DFT results

| crystal | space group | system | functional | remark | elastic Debye temperature θD [K] | measured |
|---|---|---|---|---|---|---|
| L12 Pd3Fe | - | - | DFT-PBE | - | 345.5 | - |
| GaAlSb2 | Pmn21 | - | MACE-MPA-0+D3(BJ) (machine-learned potential) | - | 249.8 | - |
| orthorhombic magnesium metaniobate | Cmmm, #65 | - | MACE-MPA-0 (machine-learned potential) | - | 578.6 | - |
| monoclinic Hg2ZnTe3 | C2, #5 | - | DFT-PBE | - | 125.5 | - |
| orthorhombic GaAlBP3 | C2221, #20 | - | MACE-MPA-0 (machine-learned potential) | - | 477.6 | - |
| tetragonal ordered Ge2.5Sn0.5N4 | I-4, #82 | - | DFT-PBEsol | - | 547.9 | - |
| tetragonal HfAl | P4/mmm, #123 | on the lattice of TiAl | DFT-PBEsol | - | 377.5 | - |
| B2AsSb | P3m1 | - | DFT-PBEsol | - | 551.3 | - |
| Sn3Ge3N8 | R3 | - | DFT-PBE | - | 435.2 | - |
| CdHgTe2 | Cm | - | DFT-r2SCAN | - | 146.5 | - |
| monoclinic In3Al2GaSb3As3 | Cm, #8 | - | PET-MAD-S 1.6 (machine-learned potential) | - | 242.4 | - |
| PbSiO3 | Cmcm | - | PBE+D3(BJ) | - | 445.7 | - |
| La2CoO4 | Cmmm | - | MACE-MPA-0 (machine-learned potential) | not the ground state | 394.5 | - |
| tetragonal ordered Cd0.5Hg0.5Se | P-4m2, #115 | - | DFT-PBE | - | 158.3 | - |
| Mg5S2SeTe2 | I-4m2 | - | DFT-PBE | - | 244.8 | - |
| hexagonal niobium monophosphide | P63/mmc, #194 | started as NiAs type | PET-OMat-S (machine-learned potential) | - | 526.6 | - |
| cubic Ru2FeSn | Fm-3m, #225 | - | AM05 | - | 408.5 | - |
| orthorhombic In2B2AsSb3 | Pmm2, #25 | - | PET-OMat-S (machine-learned potential) | doubtful: it relaxed to a cell whose proportions differ from the given one's by over 8% | 172.1 | - |
| ReO3-type tungstia | - | - | PET-OMat-S (machine-learned potential) | - | 588.4 | WO3 (phase not stated): Debye temperature 380 K (1 to 55 K, calorimetric, heat capacity) |
| trigonal ordered Cd0.5Zn0.5Se | P3m1, #156 | - | Stillinger-Weber (force field) | - | 263.9 | - |
| In | I4/mmm | - | PBE+D3 | - | 90.99 | Debye temperature 109 K (tetragonal, approximate) |
| tetragonal TaRe2 | I4/mmm, #139 | - | DFT-PBE | - | 361.1 | - |
| CsCl-type TaMo | - | - | DFT-PBEsol | - | 333.6 | - |
| tetragonal ordered Sc0.25Ga0.5Al0.25N | P-42m, #111 | - | DFT-r2SCAN | - | 607.5 | - |